Simulation summary

At the r2SCAN meta-GGA level, interstitial B at the Si core of the basal 30° Shockley partial in hexagonal CSi [P6_3mc] (4H polytype, Burgers vector 1/3⟨1-100⟩, line along ⟨11-20⟩, glide plane (0001), core structure: glide set, with its core atoms paired along the line, one defect per 12.3 Å of line) shows a distance from B to its nearest atom (in the bulk, charge +1) of 1.74 Å and a Löwdin charge of B (in the bulk, charge +1) of -0.25 e.

According to r2SCAN meta-GGA, B on Ga's site at the threading edge (a-type) dislocation in hexagonal GaN [P6_3mc] (Burgers vector 1/3⟨11-20⟩, line along [0001], glide plane (1-100), core structure: 8 ring, one defect per 10.4 Å of line) has a distance from B to its nearest atom (in the bulk, charge 0) of 1.66 Å, a Löwdin charge of B (in the bulk, charge 0) of 0.41 e and a relaxation volume (in the bulk, charge 0) of -13.2 Å³.

According to r2SCAN meta-GGA, B on Ga's site at the As core of the 30° Shockley partial in GaAs [F-43m] (Burgers vector 1/6⟨112⟩, line along ⟨110⟩, glide plane (111), core structure: glide set, with its core atoms paired along the line, one defect per 16.0 Å of line) has a distance from B to its nearest atom (in the bulk, charge 0) of 2.17 Å, a Löwdin charge of B (in the bulk, charge 0) of -0.37 e and a relaxation volume (in the bulk, charge 0) of -21.4 Å³.